DFT results

formula	space group	case	functional	result
Mg3CdF8	Cmmm	+4.5% uniaxial strain along [100]	PBEsol	distance from Mg to its farthest first-shell neighbor 2.061 Å; average lateral strain -0.810 %
triclinic MgH₂MoO₅	P-1	-	PBE	distance from Mg to its farthest first-shell neighbor 2.175 Å
modified spinel Mg₂SiO₄	-	-	PBEsol	distance from Mg to its farthest first-shell neighbor 2.124 Å
orthorhombic MgZn₅O₆	C222	+1.5% uniaxial strain along [001]	PBEsol	distance from Mg to its farthest first-shell neighbor 1.968 Å; average lateral strain -0.648 %
orthorhombic Mg₃FeSi₂O₈	Pmc2₁	+1% biaxial strain in the (001) plane	r²SCAN	distance from Mg to its farthest first-shell neighbor 2.219 Å; perpendicular strain ε_⊥ along the (001) normal -0.834 %
monoclinic Mg₂GeO₂S₂	Cm	-1.2% biaxial strain in the (001) plane	PBEsol	distance from Mg to its farthest first-shell neighbor 2.561 Å; perpendicular strain ε_⊥ along the (001) normal 0.440 %
monoclinic ordered Mg₀.₁₂₅Zn₀.₈₇₅Te	Pm	+1.6% uniaxial strain along [100]	PBEsol	distance from Mg to its farthest first-shell neighbor 2.767 Å; average lateral strain -0.453 %
monoclinic Mg₅In₂	C2/m	+1% biaxial strain in the (100) plane	PBEsol	distance from Mg to its farthest first-shell neighbor 3.818 Å; perpendicular strain ε_⊥ along the (100) normal -0.885 %
orthorhombic ordered Mg₀.₅Zn₀.₅O	Pmn2₁	+1.6% biaxial strain in the (001) plane	PBE	distance from Mg to its farthest first-shell neighbor 2.003 Å; perpendicular strain ε_⊥ along the (001) normal -1.661 %
triclinic MgCdHg₃ZnTe₆	P1	+2.4% uniaxial strain along [010]	r²SCAN	distance from Mg to its farthest first-shell neighbor 2.807 Å; average lateral strain -0.769 %